Simulation summary

With hybrid DFT (HSE06), we obtain for Na_In in bixbyite indium oxide (#206) (In site with C2 symmetry, charge state -2) a d_Na–O (2 nearest O) of 2.25 Å, a force constant k of the Na–O stretch (2 nearest O atoms) of 2.1 eV/Å², an interatomic distance r(Na–O) to the 3rd through 4th closest O atoms of 2.38 Å, a spring constant for stretching between sodium and the 3rd to 4th closest oxygen atoms of 0.8 eV/Å², a sodium–oxygen separation for the 5th to 6th closest neighbouring oxygen atoms of 2.40 Å and a Na–O stretching force constant for the 5th to 6th nearest O atoms of 0.6 eV/Å². With transition-state theory on r²SCAN+rVV10, we obtain for an Al adatom on Ta(100) (remark: this method missed its lab check on barriers; the prefactor is assumed, and may be tenfold off) a surface exchange rate per path for the adatom at 25 °C of 2.7e-20 s⁻¹, a surface exchange rate per path for the adatom at 100 °C of 9e-14 s⁻¹, a surface exchange rate per path for the adatom at 250 °C of 2.4e-06 s⁻¹ and a surface exchange rate per path for the adatom at 400 °C of 0.032 s⁻¹. With r²SCAN+rVV10, we obtain for a C atom (in C2H6Al; bonded to 3 H and Al) of the adsorbed product of the step AlHMe2 → AlMe2* + H* on pristine iridium (111) substrate (at a coverage of 0.98/nm²) (remark: the product may have lower forms) a bonded C–H distance of 1.09 Å, a bonded C–Al distance of 1.94 Å and a height above the topmost non-hydrogen atom of the adsorbate-free surface of 3.8 Å. With r²SCAN with semicore states, we obtain for an O atom (bonded to 1 Ga and 2 Zn at 1.88 to 1.92 Å) in amorphous Ga-Zn-O with Ga:Zn = 1:1 (quenched, defect-free, sample ID 6) (remark: such values missed their lab check; a learned potential made the glass) a ¹⁷O NMR quadrupolar coupling parameter C_Q of 4.35 MHz. With r²SCAN+rVV10//rev-vdW-DF2, we obtain for the reaction Si3H8* → SiH3SiH2SiH2* + H* on Si-terminated NbSi2(10-12) precovered with 5.2 I per nm² (1.53 nm² cell) (remark: the same calculation in rev-vdW-DF2 missed its lab check on clean surfaces' barriers; the layer rearranges into a higher form than its reference, and a lower one may exist; the surface itself rearranges; no saddle, as the path falls straight to the products) an E_max(proposed path) − E(separately adsorbed products) of 0.71 eV. Calculations on an O atom (bonded to 2 In and 1 Ga; 2.77 Å from the defect) at an O vacancy holding one H (charge +1; as H on metal; the missing O was bonded to 3 In and 1 Ga; nearest metals In at 2.2 Å, In at 2.2 Å, In at 2.2 Å, Ga at 2.3 Å and Ga at 4.0 Å) in amorphous In-Ga-O with In:Ga = 2:1 with DFT (r2SCAN) (remark: such values missed their lab check; a learned potential made the glass) yield a ¹⁷O NMR quadrupolar coupling parameter C_Q of 4.44 MHz and an EFG asymmetry parameter η of 0.10. Calculations on the S_O-V_O complex in monoclinic gallium oxide (O sites: CN = 3 to Ga, d_avg = 1.91 Å, and CN = 4 to Ga, d_avg = 2.01 Å, M = 1 μB (q = +3), 0 μB (q = +2)) with hybrid DFT (HSE06) (remark: one charge is never the lowest (negative U); the same atoms are lower as another defect; the pair isn't bound at some charges; the host also self-traps holes; such barriers missed their lab check, and real ones can be far lower) yield an Eb,p (classical, CC diagram, q = +2 before capture) of 0.11 eV and a Marcus activation energy for hole capture by the defect in charge state +2 of 0.12 eV. With HISS, we obtain for an O vacancy with added 2 H near the interface of Al2O3 on Ga-terminated GaAs(001) (0.1 Å into the amorphous Al2O3 from interface 1, the upper cation-terminated (001) face of GaAs against Al2O3) (remark: one site in one model; not checked against measurements) a passivation energy gain relative to 2 free H atoms (positive = bound), for charge -1 both with and without the added atoms of 4.81 eV. With PBEsol on r²SCAN geometries, we obtain for Mo migration by the vacancy mechanism in RuAl (Pm-3m) (starting from Mo on Ru's site and a vacancy of Ru, whose lowest pair has Mo moved to Al's site) (remark: the same calculation in r2SCAN missed its lab check; an upper bound) an activation energy for diffusion with a frozen-in vacancy concentration of 2.26 eV. With rev-vdW-DF2, we obtain for the 2D heterojunction of monolayer GaS and polar α-In2Se3-structured monolayer Ga2S3 (1x1 on 1x1, misfit strain in the polar layer, its P away from GaS, 6-coordinate side at the interface) (remark: not checked against measurements; this method probably binds layers somewhat too strongly) an interlayer binding energy of 16.68 meV/Å^2. Calculations on inward diffusive transport of P at the mixed Si–Ti termination of Ti5Si3(0001) (P coverage 2.1 × 10¹⁴ cm⁻², on-surface → subsurface (to 2.15 Å depth), lowest-energy site for each) with BEEF-vdW + harmonic transition-state theory on rescaled rev-vdW-DF2 geometries and vibrations (remark: not checked against measurements) yield a log₁₀(k/s⁻¹) at 200 °C of -12.3, a log₁₀(k/s⁻¹) at 300 °C of -7.9 and a log₁₀(k/s⁻¹) at 400 °C of -4.9. Calculations on the transition state of the gas-phase oxidative addition Ru(acac)2(CO) + N2H4 → Ru(acac)2(NH2)2(CO) (singlet path, step 1 of 2; acac: acetylacetonate) with ωB97X-D3(BJ) (remark: spin-contaminated) yield an imaginary frequency ν‡ (absolute value) of 217 cm⁻¹ and a Hirshfeld group charge Q of the atoms originating from the first reactant of -0.29 e. With r²SCAN+rVV10, we obtain for the band of the Si-O stretch of OH bonded to Si (the higher in wavenumber of 2 such; 3 modes per cell) at the reacting site after the step O-SiMe3* + Sn(NMe2)4 → O-Sn(NMe2)3* + SiMe3(NMe2) (earlier: SiMe3(NMe2) binds at O-H and loses NMe2 as HNMe2) on α-cristobalite SiO2(101) with 4.9 single silanols per nm² (1.6 nm² cell) (remark: such values missed their lab check in r2SCAN+rVV10; the product may have lower forms) a harmonic vibrational frequency (intensity-weighted average) of 964 cm⁻¹ and a harmonic wavenumber after deuteration (H → D) of 951 cm⁻¹. With DFT (r2SCAN), we obtain for the Cl_C-P_Si complex in 4H-silicon carbide (#186) (4H polytype, charge +2, Cs symmetry, atom: the defect's P, with 3 C and 2 Si as neighbours) an Einstein wavenumber ν̃_E in the stiffest direction with the remaining atoms held fixed of 537 cm⁻¹, an Einstein wavenumber along the intermediate principal axis (all other atoms fixed) of 534 cm⁻¹ and a lowest vibrational wavenumber from the single-atom partial Hessian (all other atoms frozen) of 364 cm⁻¹. With DFT (LDA), we obtain for polar orthorhombic (Pca21) ZrO2 with La on 6.25% of the cation sites and F on 3.12% of the anion sites (stress-free, one quasi-random Zr30La2O62F2 cell, uniform polarization reversal with oxygen crossing the cation planes, through Pbcm) (remark: the same calculation in r2SCAN+rVV10 missed its lab check; real films switch at far lower fields) an intrinsic coercive field from max. dE/dP along the path, forward switching of 15.2 MV/cm and an intrinsic coercive field from the maximum slope of the switching path, backward of 14.3 MV/cm. With rev-vdW-DF2, we obtain for diffusion of subsurface Cl toward the Cu(111) surface (Cl coverage 2.0 nm⁻², outward, lowest-energy site at 2.15–4.3 Å depth → lowest-energy surface site) (remark: not checked against measurements; a whole plane shifted sideways, so it may depend on the slab's size; metastable, as a structure with a displaced host atom lies lower; the saddle leads to a state with a displaced host atom; not the effective barrier, as the route passes a lower minimum that would trap the atom) a saddle-point energy relative to the initial site, ZPE not included of 0.02 eV. Calculations on a Si dangling bond with O_3 back-bonding and an added Cl, near the SiO2-on-Si(001) interface of model 2 (2.6 Å from interface 1 on the amorphous SiO2 side) with DFT (r2SCAN) (remark: one site in one model; shallow levels aren't counted; a lower structure may be missing) yield a charge state of lowest formation energy over the whole Si band gap of 0.00 e. With HSE06-D3(BJ)//r²SCAN+rVV10 with a CCSD(T) cluster correction, we obtain for the etch step (*N)2(*NH)SiH + HF(g) + NH3(g) → (*N)2SiHF···*NH2 + NH3(g) (HF adding across the Si-N back bond (to *NH), with NH3 as the proton's relay) on β-Si3N4(0001) surface with 6.0 Si-H and 6.0 NH groups per nm² (cell area 1.50 nm²) (remark: not checked against measurements) an energy change on co-adsorbing the two unreacted molecules (negative means bound) of -0.99 eV, an energy of reaction for infinitely separated reactants and products of 0.12 eV, an E(adsorbed products) − E(separated reactants) of -0.05 eV and an energy required to desorb the volatile reaction product of 0.17 eV. Calculations on Ta_Ge in Ge (germanium) (at the measured lattice, charge -1, spin 1, about Td symmetry, nucleus: Ta with 4 Ge at 2.52 Å, part of the defect and with the most spin) with hybrid DFT (HSE06) (remark: transition-metal guests' couplings missed their lab check; the orbital term is left out, and may be large; the isotropic part lacks core polarization; in a test radical the isotropic part was over 25% off the all-electron value) yield an anisotropic hf constant b(¹⁸¹Ta) (defined by A∥ = a + 2b) of 0.00 MHz. With r²SCAN-D4//ωB97X-D3(BJ), we obtain for the gas-phase dissociative electron attachment e⁻ + P(SiMe3)Cl2 → P(SiMe3)Cl + Cl⁻ (remark: not checked against measurements) a reaction threshold energy from thermochemistry at 0 K of -0.23 eV. Calculations on (In, Y)-codoped w-AlN with In on 4.17% and Y on 4.17% of cation sites (zero stress, single Al44In2Y2N48 SQS, homogeneous polarization switching via the nonpolar h-BN-like phase) with DFT (PBEsol) (remark: the same calculation in r2SCAN+rVV10 missed its lab check; real films switch at far lower fields) yield an intrinsic coercive field from max. dE/dP along the path, forward switching of 27.3 MV/cm and an intrinsic coercive field from the maximum slope of the switching path, backward of 26.5 MV/cm. With r²SCAN+rVV10, we obtain for the polar Pca2₁ phase of Hf0.5Zr0.5O2 with 3.12 cat.% Mg and 3.12 cat.% W (0 GPa, one Hf15Zr15MgWO64 quasirandom supercell, spatially uniform +P to −P switching, cross-plane oxygen motion through Pbcm) (remark: not checked against measurements) a ferroelectric switching energy barrier of 146.5 meV per formula unit, an energy difference between the reversed and initial states at fixed dopant positions of -0.1 meV per formula unit and a Ps along c (ΔP/2) of 68.5 μC/cm². With ωB97X-D3(BJ), we obtain for the transition state of the gas-phase protolysis Hf(N(CH3)2)4 + CH3OH → Hf(N(CH3)2)3(CH3O) + HN(CH3)2 (singlet path) a bond-forming H···N distance of 1.51 Å and a Mayer bond order of the developing hydrogen–nitrogen bond of 0.23. Calculations on an N vacancy near the Si3N4/polar-GaN interfaces (distance from interface 1 1.4 Å, within GaN, (0001) Ga-face in contact with Si3N4) with DFT (r2SCAN) (remark: one site in one model; the defect moves or rebonds away from this site; the same calculation in HSE06 missed its lab check) yield a (+1/-1) charge transition level above the VBM of GaN of 1.98 eV.